First-principles data

Within r2SCAN+D3(BJ)-ATM+SOC, a neutral missing S atom (v_S) (site 6 of 6) in TaMoS₃Se (P3m1) (relative to the pure elements, supercell of 36 atoms) (remark: doubtful: it includes the strain energy of another functional's geometry) is found to have an E_form of 3.0 eV.